Computed values

According to r²SCAN+rVV10, ZrCl4 adsorbed on bare α-Al2O3(1-102) (coverage 0.82 per nm², intact) has a shortest bond length between an Cl atom of the adsorbate and an Al atom of the surface of 2.31 Å, a shortest bond length between an Zr atom of the adsorbate and an O atom of the surface of 2.11 Å and a largest change in Zr-Cl bond length on adsorption of 0.253 Å.